{"formula": "Pm-3m KMgF3(100) on Fd-3m C(100), fit 2", "xc": "r²SCAN+rVV10", "interface dipole potential [eV]": -0.827}